According to rev-vdW-DF2, an ordered monolayer of the thiol C10H5F17S (R-SH → RS* + ½ H2, R = 1H,1H,2H,2H-perfluorodecyl) on uncoated θ-TaN(0001) whose outermost layer is Ta (coverage 3.36 molecules nm⁻², 1 per surface cell) has a number of gauche defects in the chains of 0 per cell, an average number of bonds between adsorbate and surface, N_b of 3 per molecule and an avg. bond length, adsorbate S to substrate Ta of 2.55 Å.

At the HSE06 on r²SCAN geometries level, a Ga atom (bonded to 4 O; 3.10 Å from the defect) at interstitial H (charge -1; as H on metal; nearest metals Zn at 1.7 Å, Ga at 2.0 Å, Zn at 2.0 Å, Ga at 3.1 Å and Zn at 3.2 Å) in amorphous multicomponent oxide with In, Ga and Zn cations in a mole ratio of 2:1:2 (remark: such values missed their lab check; a learned potential made the glass; usually not the lowest form at this charge) shows a ⁷¹Ga C_Q of -7.5 MHz.

According to G0W0@ωB97X-D3(BJ)//ωB97X-D3(BJ), gaseous SiF(OSiH3) (name: fluoro(siloxo)silicon) has an electron binding energy of occupied level 1, numbered downward from the highest with degenerate levels taken together of 10.4 eV, an electron binding energy of occupied level 2, numbered downward from the highest with degenerate levels taken together of 12.3 eV, an electron binding energy of occupied level 3, numbered downward from the highest with degenerate levels taken together of 14.1 eV, an electron binding energy of occupied level 4, numbered downward from the highest with degenerate levels taken together of 14.4 eV, an electron binding energy of occupied level 5, numbered downward from the highest with degenerate levels taken together of 15.9 eV and an electron binding energy of occupied level 6, numbered downward from the highest with degenerate levels taken together of 15.9 eV.

According to r²SCAN+rVV10, a Pca2_1 HfO2 (010) slab in vacuum (2 cation layers) (bulk P along [001], 2 surface oxygen per face per 26 Å² cell replaced, each by 2 fluorine atoms) (remark: not checked against measurements; it may have no barrier to the lower form; only metastable) has a bond length averaged over surface fluorine atoms attached to 1 cation of 1.88 Å, a ⟨q_Bader⟩ for surface F coordinated by 1 cation of -0.64 e, a mean cation–O bond length for 4-coordinate O at the surface of 2.17 Å and an average Bader charge of surface O_4c of -1.34 e.

At the ωB97M-V with measured sublimation enthalpies level, the reaction Pt(CH3)2(CO)2(g) + chd(g) → Pt(s) + C6H6(g) + 2 CO(g) + 2 CH4(g) (chd: 1,3-cyclohexadiene) (remark: this method missed its lab check) shows a ΔH_rxn(298 K) of -2.06 eV.

According to r²SCAN+rVV10 on rev-vdW-DF2 geometries, an ordered monolayer of the thiol C4H10S (R-SH → RS* + ½ H2, R = butyl) on clean NiAl(110) (remark: this kind of calculation missed its lab check) has a packing density with the lower energy per molecule (3.46 vs. 4.33) of 4.33 molecules/nm².

At the r²SCAN on HSE06 geometries level, the (S_{As} + H_{i}) complex in zinc blende GaAs (charge +1, spin 1/2, about C3v symmetry, nucleus: S with 1 H at 1.60 Å and 3 Ga at 2.45 Å, part of the defect and with the most spin) (remark: this charge is never the stable one; the isotropic part lacks core polarization) shows an A_iso(³³S) of 91.9 MHz and a dipolar part T of the ³³S hyperfine tensor (A∥ = A_iso + 2T) of 31.3 MHz.

At the r2SCAN level, C diffusion within the Σ5 symmetric tilt grain boundary with (210) boundary plane and [001] tilt axis in fcc Ag (remark: this method missed its lab check) shows a ΔE_sub of C relative to the most stable C state there of 0.32 eV and a relative stability of the C interstitial (energy above the lowest-energy C state there) of 0.00 eV.

According to G0W0@ωB97X-D3(BJ)//ωB97X-D3(BJ), gaseous GeCl3(Me-amd) (name: trichloro(N,N'-dimethylacetamidinato)germane) (remark: not checked against measurements) has an electron binding energy of occupied level 26, numbered downward from the highest with degenerate levels taken together of 27.6 eV and an electron binding energy of occupied level 27, numbered downward from the highest with degenerate levels taken together of 30.6 eV.

According to a collision-limit estimate on ωB97M(2)//PBE0-D3(BJ), the gas-phase reaction BH3(py) → BH3 + pyridine (py: pyridine) (remark: not checked against measurements) has a log10 of an upper bound on the high-pressure rate constant in s⁻¹ at 200 °C of 2.4.

According to HSE06, interstitial oxygen in amorphous gallium zinc oxide (Ga:Zn = 1:2) (at a site where it rests at charge 0 as a peroxide ion, with O bonded to Zn at 1.97 Å, Zn at 2.04 Å, Zn at 2.20 Å, and O bonded to Zn at 2.01 Å, Ga at 2.20 Å, Zn at 2.50 Å) (remark: a learned potential made the glass; not checked against measurements, and a related check on crystals missed; a single hole may be bound too weakly; one site in one model) has a correlation energy U including structural relaxation of -0.95 eV.

According to DD-PBE0 on HSE06 geometries, Zn_{Hf} in ordered Hf0.5Zr0.5O2 in Pc, #7 (polar orthorhombic phase, Hf and Zr in alternate (001) planes, charge -1, spin 1/2, about C1 symmetry, nucleus: Zn with 6 O at 2.09 to 2.26 Å, part of the defect, 2.09 Å from the atom with the most spin) (remark: this charge is never the stable one; the isotropic part lacks core polarization) has a ⁶⁷Zn isotropic hyperfine interaction A_iso of -14.7 MHz and a b(⁶⁷Zn) (hyperfine convention A∥ = a + 2b) of 0.65 MHz.

At the TASK level, a (V_O + 2H) defect near the interface of HfO2 with the Si(001) substrate (2.7 Å into amorphous HfO2 from interface 1, the upper Si(001) face against HfO2) (remark: one site in one model; shallow levels aren't counted) shows a stable charge state at the Si VBM of 2 e and an equilibrium defect charge for the Fermi level at E_C of Si of 0.00 e.

According to r2SCAN, an O atom (neighbours Ga at 1.85 Å (which has 4 O), Ga at 1.96 Å (4 O), Ga at 1.97 Å (4 O); 1.74 Å from the defect) at an O vacancy with one H 3.0 Å away (charge 0; as H on metal; the missing O was bonded to 3 Ga; the metals nearest to the vacant site are Ga at 1.6 Å, Ga at 1.8 Å, Ga at 2.2 Å, Ga at 3.5 Å and Ga at 3.5 Å) in indium gallium oxide (amorphous, 1 In per 5 Ga) (remark: a learned potential made the glass; this form is never the stable one in HSE06) has a local s spin magnetization inside the PAW sphere of 0.011 electrons and a p-electron spin moment of the atom within its PAW sphere of 0.057 electrons.

According to r2SCAN, an O atom (bonded to 3 In and 1 Zn; 3.14 Å from the defect) at an O vacancy (charge +2; the missing O was bonded to 4 In; nearest metals In at 2.2 Å, In at 2.4 Å, In at 2.6 Å, Ga at 2.7 Å and In at 2.8 Å) in amorphous multicomponent oxide with In, Ga and Zn cations in a mole ratio of 2:3:1 (remark: not checked against measurements; a learned potential made the glass; without the cell's charged background, about 0.2 eV higher per unit of positive charge; with the core hole its sign may differ) has an initial-state oxygen 1s core-electron binding energy minus its mean value in the film without defects of 0.23 eV and a ΔE_B(O 1s, initial state) with respect to the same site in the defect-free cell of 0.16 eV.

According to r²SCAN on r²SCAN+rVV10 geometries, a surface Ti atom (bonded to H and 5 N; 0.1 Å below the adsorbate-free surface's top heavy atom; one of 2 alike) beside intact adsorbed SiH3Cl on pristine TiN(100) (surface coverage 0.86 nm⁻²) (remark: at best metastable, as a reacted form is lower) has a net Bader charge of the titanium atom in the ground state of 1.79 e and an atoms-in-molecules (AIM) charge on Ti with the core vacancy present and its charge counted of 1.42 e.